Simulation summary

According to transition-state theory on rev-vdW-DF2//r2SCAN+rVV10, the reaction Mo(NtBu)2(NMe2)2 → Mo(NtBu)2(NMe2)* + NMe2* (Mo(NtBu)2(NMe2)2 = bis(tert-butylimido)bis(dimethylamido)molybdenum) at a full inhibitor layer of butanethiol (bound by BuSH → C4H9* + S* + ½ H2; 2.7 per nm²) on clean tungsten (110) surface (1.48 nm² surface unit cell, gas-phase pressure of 10 Pa) (remark: not checked against measurements; an unconfirmed saddle; the inhibitors move aside, over an unknown barrier; the product can fall back, so it assumes a further step that takes 1 s; with estimated vibrations) has a log₁₀ of the net reaction rate per surface site (s⁻¹) at 150 °C, side reactions ignored of -21.7, a log₁₀ of the net reaction rate per surface site (s⁻¹) at 250 °C, side reactions ignored of -21.3 and a log₁₀ of the net reaction rate per surface site (s⁻¹) at 350 °C, side reactions ignored of -21.0.

At the r2SCAN+rVV10 level, rock salt AlN with B on 12.5% of the cation sites (stress-free, one quasi-random Al42B6N48 cell) shows an Al effective coordination number of 5.6, a mean Al bond length of 2.007 angstrom, a B effective coordination number of 3.0, a mean B bond length of 1.492 angstrom, a N effective coordination number of 4.0 and a mean N bond length of 1.830 angstrom.

At the r2SCAN+rVV10 level, one Xe atom in amorphous organosilicate dielectric (SiCOH) averaging 0.33 methyl groups per silicon atom (simulated as Si₃₀C₁₀O₅₅H₃₀) (saddle point at a single cell's diffusion bottleneck, whose center is 2.05 Å from the closest atom of the guest-free glass, closest contact d(Xe–H) = 2.82 Å) (remark: the glass is a bond-switching model) shows a highest harmonic frequency from the guest-only partial Hessian of 110 1/cm and a 2nd highest guest harmonic frequency in the frozen-host approximation of 80 1/cm.

At the r2SCAN+rVV10 level, a surface O atom (bonded to H and 2 Hf, and to Sn of the adsorbate; 0.1 Å above the adsorbate-free surface's top heavy atom) beside the adsorbed product of the step O-H* + Sn(NMe2)4 → O-Sn(NMe2)3* + HNMe2 on hydroxylated monoclinic HfO₂ (001) facet with 7.6 μ-OH groups per nm² (adsorbed at an areal density of 0.95/nm²) (remark: the product may have lower forms) shows an internuclear distance of the oxygen-hydrogen bond of 0.96 angstrom, a d_min(O–Hf) of 2.18 angstrom, a longest O–Hf bond of 2.34 angstrom and a r(O_surf–Sn_ads) of 2.20 angstrom.

At the r2SCAN-D4//ωB97X-D3(BJ) level, electron-impact cracking of InCl₂(OH) gas to InCl₂⁺ + OH + 2e⁻ (remark: not checked against measurements) shows a thermochemical threshold at 0 K of 11.56 eV.

At the HSE06 on r2SCAN geometries level, an O atom (bonded to 4 In; 2.99 Å from the defect) at interstitial H (charge -1; as H on metal; nearest metals In at 1.9 Å, In at 1.9 Å, In at 2.6 Å, In at 2.6 Å and In at 3.8 Å) in amorphous In2O3 (remark: such values missed their lab check; a learned potential made the glass; usually not the lowest form at this charge) shows a C_Q(¹⁷O) of -2.06 MHz.

According to rev-vdW-DF2, RhCl(PF₃)(ads) on RhAl(110) with Al/Rh termination (remark: some starts fell apart, so it may be short-lived) has a Bader net charge Q_ads of -1.25 e, an adsorption-induced work function change at a coverage of one adsorbate per 1.01 nm² of 0.45 eV and a highest harmonic wavenumber of the adsorbate of 806 1/cm.

According to transition-state theory on optB88-vdW//r2SCAN+rVV10, the reaction OH* + aniline → NHPh* + H2O on a-Ta₂O₅ (4.7 OH/nm²) (1.27 nm² surface unit cell, gas-phase pressure of 10 Pa) (remark: not checked against measurements; one patch of a glass that a learned potential made; the slab has a lower form) has a −kB d ln k_des/d(1/T) of the gaseous product at 250 °C of 0.47 eV and a 250 °C desorption rate constant of the gaseous product, as log10(k/s⁻¹) of 11.6.

According to r2SCAN+rVV10, a neutral As atom on Si's site in (0001)-oriented 4H-SiC with its surface capped by H atoms (calculated in a cell of 0.98 square nanometers) (remark: a state is metallic, and so sensitive to the k-mesh; charges from the smooth valence density) has a Bader charge of the As atom (in the top atomic layer) of 1.31 e, a Bader charge of the As atom (in the third atomic layer) of 1.35 e and a Bader charge of the As atom (in the fifth atomic layer) of 1.33 e.

At the r2SCAN+rVV10 level, the reaction HCl(g) → HCl(surface, split or whole) on AlN(10-10), with one NH2 on each top Al and one H on each top N, after adsorbing 6.5 HCl per nm² (simulation cell with a 0.93 nm² cross-section parallel to the surface) (remark: not checked against measurements) shows a coverage-averaged reaction energy, 0 → this coverage of -1.44 eV and a mean energy change of the reaction on going from 4.3 nm⁻² to this coverage of -1.18 eV.

At the r2SCAN-D4/SMD//B3LYP-D4 with 12 explicit outer waters level, the binding of CN⁻ to [Fe(CN)(H₂O)₅]⁺ in water to form [Fe(CN)₂(H₂O)₄] and H₂O (ligand, in any protonation state: cyanide) (remark: the same calculation in ωB97M-V/SMD missed its lab check; the method's mean absolute error on like measurements is 1.9 log units) shows a log10 of the association constant at 25 °C of 6.3.

At the harmonic transition-state theory on optB88-vdW//rev-vdW-DF2 level, the reaction AlH(N(CH3)3)* → AlH* + N(CH3)3* on Co(0001) (remark: the same calculation in rev-vdW-DF2 missed its lab check on barriers) shows a log10 of the forward rate coefficient in s⁻¹ at 200 °C of 6.0, a log10 of the forward rate coefficient in s⁻¹ at 300 °C of 7.3, a log10 of the forward rate coefficient in s⁻¹ at 400 °C of 8.2 and a 300 °C reverse rate constant per site at unit coverages, log10(k/s⁻¹) of 8.9.

According to r2SCAN, an O atom (bonded to 1 In, 1 Ga and 2 Zn; 3.61 Å from the defect) at interstitial H (charge -1; as H on metal; nearest metals Zn at 1.7 Å, In at 1.9 Å, Zn at 2.9 Å, In at 2.9 Å and In at 3.4 Å) in amorphous InGaZnO4 of low density (5.53 g/cm³) (remark: not checked against measurements; a learned potential made the glass; usually not the lowest form at this charge; without the cell's charged background, about 0.2 eV higher per unit of positive charge; with the core hole its sign may differ) has a ΔEB(O 1s, initial state) with respect to the pristine-film O average of 0.01 eV and an O 1s BE shift (initial state only, same atom, defective minus pristine) of 0.01 eV.

At the r2SCAN-D4//ωB97X-D3(BJ) level, the gas-phase reaction of Ru(CH₂CHCHCH₂)(CO)₂ with SiH₂Cl₂ giving the oxidative-addition product RuH(CH₂CHCHCH₂)(SiHCl₂)(CO)₂ (remark: the same calculation in ωB97M-V missed its lab check on activation energies; a far lower saddle may exist) shows a H(TS) − ΣH(isolated starting reactants) at 298 K for step 2 of 2 on the singlet path of 23.7 kJ mol⁻¹.

According to ωB97M-V//ωB97X-D3(BJ), the gas-phase reaction HfCp2Cl2 + Si(OH)2(OSiH3)2 → Hf(OSi(OH)(OSiH3)2)Cp2Cl + HCl (second reactant: a molecular model of a geminal silanol; surface modeled: silica) has an Eckart tunneling coefficient of the highest-lying transition state at 100 °C of 1, an Eckart tunneling coefficient of the highest-lying transition state at 200 °C of 1, an Eckart tunneling coefficient of the highest-lying transition state at 300 °C of 1 and an Eckart tunneling coefficient of the highest-lying transition state at 400 °C of 1.

According to r2SCAN-D4/SMD//B3LYP-D4, the aqueous oxidation of the Si-Si bond of SiH(GeH3)(SiH3)-SiH3 (a cluster model of SiGe) by HO2⁻ (3 extra explicit H2O, [etchant] = 1 M, multistep oxidation pathway) (remark: this method missed its lab check) has a ΔG of the reactant complex vs. separated reactants (25 °C) of 27.7 kJ mol⁻¹, a Gibbs free energy of the intermediate (bond intact) relative to the separated reactants at 25 °C of 14.5 kJ mol⁻¹, a ΔG(TS2) vs. separated reactants (Si–O forming, Si–Si and O–O breaking, 25 °C) of 22.0 kJ mol⁻¹ and a ΔG of the product complex vs. separated reactants (25 °C) of -474.1 kJ mol⁻¹.

At the rev-vdW-DF2 level, the reaction Nb(N(CH3)2)5(g) + Si2Cl6(g) + 1/2 H2(g) → NbSi2(s) + 5 HCN(g) + 5 CH4(g) + 6 HCl(g) (remark: this method missed its lab check, putting depositions too far uphill) shows a ΔE_elec of reaction of 9.80 eV, a ΔG_rxn (200 °C, each gas at 1 bar) of -0.95 eV, a ΔG_rxn (300 °C, each gas at 1 bar) of -2.91 eV and a ΔG_rxn (400 °C, each gas at 1 bar) of -4.87 eV.

At the r2SCAN+rVV10 level, (diisopropylamino)silane adsorbed on a full inhibitor layer of butanethiol (bound by BuSH → C4H9S* + ½ H2; 5.7 per nm²), less one molecule per cell, on bare Ru(0001) (1.57 nm² cell) shows a d_min(H_molecule–H_inhibitor) of 2.30 angstrom, a Si height of the precursor above the pristine layer's top heavy atom of 1.4 angstrom and a net QTAIM (Bader) charge of the adsorbed species of 0.00 e.

According to PBE0-D3(BJ)//ωB97X-D3(BJ), gaseous WOI⁺ (triplet, cation of: iodooxotungsten) (remark: the singlet is spin-contaminated, so the true gap is probably about twice this) has a singlet–triplet splitting ΔEST (singlet minus triplet, no ZPE) of 0.34 eV.

According to r2SCAN-D4/SMD//B3LYP-D4, the aqueous oxidation of the Si-Si bond of SiH2(OH)-SiH2PH2 (a cluster model of phosphorus-doped silicon) by H2O2 (3 extra explicit H2O, [etchant] = 1 M, multistep oxidation pathway) (remark: this method missed its lab check) has an effective activation Gibbs energy at 25 °C (maximum rise above the lowest preceding minimum, reactants included) of 67.8 kJ mol⁻¹ and a base-10 logarithm of the per-bond Eyring rate in s⁻¹ at 25 °C and an etchant concentration of 1 mol L⁻¹ of 0.9.

At the PBE0-D3(BJ)//ωB97X-D3(BJ) level, gaseous RuCpCl(CO) (name: carbonylchloro(cyclopentadienyl)ruthenium) (remark: not checked against measurements) shows a vertical ionization potential of 8.07 eV, an AIE of 7.84 eV, a VEA of 1.41 eV, an adiabatic EA of 1.77 eV and a vertical detachment energy of the anion of 2.06 eV.

According to ωB97M-V//ωB97X-D3(BJ), the gas-phase reaction Ru(C2H5)Cp(CO)2 + SiCl(OSiH3)3 → RuCpCl(CO)2 + Si(OSiH3)3(CH2CH3) (second reactant: a molecular model of a chloride; surface modeled: silica) (remark: not checked against measurements) has a H(TS) − ΣH(isolated starting reactants) at 298 K for step 1 of 2 on the singlet path of 159.8 kJ mol⁻¹.

At the rev-vdW-DF2 level, an ordered monolayer of the thiol C4H10S (R-SH → RS* + ½ H2, R = butyl) on bare Cu(111) substrate (remark: not checked against measurements; without the metal adatoms that real thiolates bind; a small difference, which magnifies errors) shows a differential reaction energy per molecule from 3.64 to 4.55 molecules/nm² (negative = favorable) of -1.3 eV and a differential reaction energy per molecule from 4.55 to 5.21 molecules/nm² (negative = favorable) of -1.3 eV.

According to RPBE//rev-vdW-DF2, Mo(HN(CH3)2)(N(CH3)2)3(NH2) adsorbed on Mo/N-terminated β-Mo2N(001) (remark: the same calculation in rev-vdW-DF2 missed its lab check) has a formation energy w.r.t. Mo(s) + CH₄(g) + NH₃(g) + H₂(g) of 9.81 eV.

At the r2SCAN+rVV10 level, Mg-Hf co-doped wurtzite GaN with 8.33% Mg and 8.33% Hf on the cation sites (cell and ions relaxed to zero stress, one Ga₄₀Mg₄Hf₄N₄₈ SQS cell, single ferroelectric domain) shows a clamped-ion piezoelectric constant e33 of -0.83 C m⁻², an internal-strain contribution to the piezoelectric constant e33 of 2.08 C m⁻² and a clamped-ion elastic stiffness C33 of 423 GPa.

According to r2SCAN+rVV10, ZrO₂ (monoclinic, P21/c) (coherent with the (101) plane of the polar phase at -2% biaxial strain, in its own most stable orientation) (remark: the monoclinic phase is strongly distorted) has a monoclinic cell angle of 95.7 °, a V/N_cation of 35.22 Å^3 and a σin-plane, mean (+ tensile, − compressive) of -1.0 GPa.

At the LAK on r2SCAN geometries level, an In atom (bonded to 4 O; 3.37 Å from the defect) at an O vacancy (charge 0; the missing O was bonded to 2 In and 2 Zn; nearest metals In at 1.7 Å, In at 2.2 Å, Zn at 2.2 Å, Zn at 2.6 Å and In at 3.4 Å) in amorphous In-Ga-Zn-O (In:Ga:Zn = 4:2:3) (remark: such values missed their lab check, which had only other elements; a learned potential made the glass) shows a ¹¹⁵In nuclear quadrupole coupling constant (C_Q) of -322 MHz.

According to r2SCAN, a Si dangling bond (backed by one Ge, one O and one Si) near the interface of HfO2/SiO2 on Si0.5Ge0.5(001) strained to Si (0.4 Å into the Si0.5Ge0.5 from interface 4, the lower (001) face of Si0.5Ge0.5 against SiO2, total charge 0, reaction: Si• + H2 → Si-H + H) (remark: one path at one site in one model; the released atom ends up bonded, not free; the same calculation in HSE06 missed its lab check) has a ΔE‡ (forward) of 0.99 eV.

According to scalar-relativistic r2SCAN, the argon–titanium neutral-atom pair in isolation (lowest-energy state found, with respect to the isolated atoms) (remark: not checked against measurements; r2SCAN's free Ti atom has a configuration that isn't the lowest in CCSD(T)) has an E_int at R = 2.4 Å of 0.344 eV, an E_int at R = 2.6 Å of 0.147 eV, an E_int at R = 2.8 Å of 0.061 eV and an E_int at R = 3 Å of 0.021 eV.

At the r2SCAN-D4/SMD//B3LYP-D4 with 12 explicit outer waters level, the aqueous half-reaction [Cu(CH4N2S)(H2O)5]²⁺ + e⁻ ⇌ [Cu(CH4N2S)(H2O)3]⁺ + 2 H2O (ligand, in any protonation state: thiourea) (remark: the method's mean absolute error on like measurements is 0.30 V) shows a standard reduction potential vs. SHE of 0.39 V.

According to transition-state theory on RPBE//r2SCAN+rVV10, the etch step (*GeF)(*Si)2SiF + HF(g) → (*Si)2SiF2 + *GeHF (HF breaking the Si-Ge dimer bond) on Si0.5Ge0.5(100)-(2×1), with one F on each dimer atom (at the Si that starts bonded to F at 1.60, Si at 2.35, Si at 2.36 and Ge at 2.47 Å, whose 2.47 Å bond breaks, 1.22 nm² cell) (remark: r2SCAN+rVV10 missed its lab check on barriers; one random arrangement of the alloy) has a log10 of the reaction rate per free site in s⁻¹ from the gas phase at 1 Torr and 25 °C of -17.4, a log10 of the reaction rate per free site in s⁻¹ from the gas phase at 1 Torr and 250 °C of -8.7 and a log10 of the reaction rate per free site in s⁻¹ from the gas phase at 1 Torr and 600 °C of -3.9.

According to r2SCAN, N on O's site in amorphous Ga-Zn oxide (Ga:Zn = 1:5) (charge +1, as N bonded to an O, with O bonded to Ga at 1.95 Å, Zn at 2.03 Å, Zn at 2.34 Å, and N bonded to Ga at 1.93 Å, Ga at 1.94 Å, Zn at 2.05 Å) (remark: a learned potential made the glass; the holes would rather be in the valence band) has a bond length d(O-N) of 1.514 angstrom, a largest harmonic vibrational wavenumber with only the defect atoms free to move of 824 1/cm, a net Bader charge of that oxygen atom of -0.90 e and a net Bader charge of that nitrogen atom of -0.95 e.